First-principles data

According to PBEsol with a finer k-mesh on r2SCAN+rVV10 geometries, an MFM capacitor at V = 0 (film: Pca21 Hf$_{0.5}$Zr$_{0.5}$O$_2$ (001), both electrodes: W (110)) (8 cation planes thick, ordered alloy, bcc W strained to fit the film, single domain, polarization counted from cubic fluorite, with Si in place of all the outermost cations at its top interface, at the top electrode) (remark: the same calculation in r2SCAN+rVV10 missed its lab check; an interface reacted; includes any change in the interface's bonding) has a ΔΦ$_B$ for electrons (P away from electrode − P toward electrode) of 0.43 eV. At the PBEsol on r2SCAN+rVV10 geometries level, a ferroelectric Pca2_1 Hf$_{0.5}$Zr$_{0.5}$O$_2$(001) film sandwiched between Ti-terminated TiN(111) electrodes under short-circuit conditions (8 cation planes thick, ordered alloy, rock-salt TiN strained to fit the film, abrupt single-domain model, polarization counted from cubic fluorite, with 1/2 N added for each outermost cation at its top interface, at the top electrode) (remark: the same calculation in r2SCAN+rVV10 missed its lab check; a band edge is near the Fermi level in r2SCAN+rVV10, so carriers may spill into the film; includes any change in the interface's bonding) shows a ΔΦ$_B$ for electrons (P away from electrode − P toward electrode) of 0.68 eV.